Simulation summary

formula & case & theory & remark & mean electrostatic potential at the atomic positions in layer 2 referenced to that in layer 1 (bottom layer counted first) [mV] & mean electrostatic potential at the atomic positions in layer 3 referenced to that in layer 2 (bottom layer counted first) [mV] & mean electrostatic potential at the atomic positions in layer 4 referenced to that in layer 3 (bottom layer counted first) [mV] & mean electrostatic potential at the atomic positions in layer 5 referenced to that in layer 4 (bottom layer counted first) [mV] \\
\hline
5-layer stack of H-MoTe2 in AbA BcB AbA CaC AbA stacking & stacking listed bottom to top, anions in uppercase & rev-vdW-DF2 with spin-orbit coupling & not checked against measurements & -44.8 & 54.7 & 56.1 & -62.2 \\